Computed values

Q: What does HSE06 give for Hf2ZnGa in P4/mmm?
A: The theoretical bandgap energy is 0.00 eV.

Q: What does PBEsol give for AlB3P2As2 in P3m1, trigonal (+1% biaxial strain in the (0001) plane)?
A: The theoretical bandgap energy is 0.00 eV.

Q: What does HSE06 give for WYN3 in R3c, rhombohedral (-3% uniaxial strain along [11-20], other dimensions held)?
A: The theoretical bandgap energy is 2.47 eV.

Task: estimate the SCAN result for Rb2AsOF5 in I4mm (+0.5% biaxial strain in the (110) plane).
Answer: theoretical bandgap energy 4.07 eV

Task: estimate the BEEF-vdW result for PtSnS3Se in Pm, monoclinic.
Answer: theoretical bandgap energy 1.26 eV

Q: What does HSEsol give for Al6TeO12 in R-3, rhombohedral?
A: The theoretical bandgap energy is 5.83 eV.

Q: What does M06-SX give for Ga3InPSb2As in Pmm2, orthorhombic?
A: The theoretical bandgap energy is 0.56 eV.

Q: What does PBEsol+SOC give for ordered Si0.5Ge0.5 in P4_322, tetragonal (+2.4% uniaxial strain along [001])?
A: The theoretical bandgap energy is 0.28 eV.
As measured, Si0.5Ge0.5 (alloy, amorphous) has an optical gap of 1.45 eV (film, hydrogenated a-Si,Ge:H, about 50 at.% Ge, glow discharge, Tauc plot).

Q: What does vdW-DF-cx give for Zn5HgMg2Se8 in P3m1, trigonal (+3% uniaxial strain along [11-20])?
A: The theoretical bandgap energy is 0.62 eV.

Q: What does HSE06 give for macedonite (TiPbO3) (+3% biaxial strain in the (100) plane)?
A: The theoretical bandgap energy is 3.17 eV.

Task: estimate the SOGGA result for PdTiS2 in R-3m, rhombohedral.
Answer: theoretical bandgap energy 0.00 eV

Task: estimate the r2SCAN result for AuRb3Cl2 in Immm, orthorhombic.
Answer: theoretical bandgap energy 3.64 eV